Calculated properties

1. GeSi2O6 in #5: PBEsol smallest first-neighbour distance of germanium 1.742 Å, largest Ge–ligand distance in the first coordination shell 1.745 Å